Simulation summary

Crystal  Space group  Theory  Remark  Formation energy [eV per atom]
ZrTiN$_2$  P4/mmm  rSCAN  doubtful: it includes the strain energy of another functional's geometry  -1.92